DFT results

- Ti3Be7Si2 (C2): DFT (r2SCAN) G 145 GPa, E 327 GPa
- Cs2RbBiTe3 (Pnma): r2SCAN+rVV10 G 3 GPa, E 8 GPa
- N3Sc4 (No. 166): DFT (r2SCAN) G 65 GPa, E 169 GPa
- As2Te2W (No. 156): r2SCAN+rVV10 G 21 GPa, E 52 GPa
- Fe3Te (Pmmn): DFT (r2SCAN) G 24 GPa, E 60 GPa
- Cu21OTe16 (No. 6): DFT (r2SCAN) G 17 GPa, E 46 GPa
- GaO4V (No. 9): DFT (r2SCAN) G 12 GPa, E 30 GPa
- As4Nb2O20WZr (No. 75): DFT (r2SCAN) G 54 GPa, E 126 GPa
- I7Nb3Te (No. 186): r2SCAN+D4 G 16 GPa, E 39 GPa
- Al5Nb (No. 167): DFT (r2SCAN) G 90 GPa, E 215 GPa
- orthorhombic BiFeO3: r2SCAN+U G 76 GPa, E 200 GPa
- AsGeO6Sc (No. 149): DFT (r2SCAN) G 110 GPa, E 278 GPa
- AuGe5Te4 (No. 166): DFT (r2SCAN) G 8 GPa, E 22 GPa
- Cu3Au-type Ir3Ta: DFT (r2SCAN) G 230 GPa, E 566 GPa
- BiMg30O32 (No. 123): DFT (r2SCAN) G 119 GPa, E 285 GPa
- Ba4As3 (I-43d): r2SCAN+rVV10 G 15 GPa, E 40 GPa
- AgAsSe2 (No. 148): r2SCAN+rVV10 G 13 GPa, E 36 GPa
- P2SV3 (No. 194): DFT (r2SCAN) G 106 GPa, E 238 GPa
- AgB3O5 (No. 33): DFT (r2SCAN) G 38 GPa, E 93 GPa
- FePdSe (No. 129): DFT (r2SCAN) G 17 GPa, E 41 GPa
- W2OsC (R-3m): DFT-PBEsol G 183 GPa, E 467 GPa
- O6VY3 (No. 148): r2SCAN+U G 26 GPa, E 73 GPa
- H6IrNaSc (No. 216): DFT (r2SCAN) G 34 GPa, E 87 GPa
- BaTa2O6 (P4/mmm): DFT (r2SCAN) G 98 GPa, E 254 GPa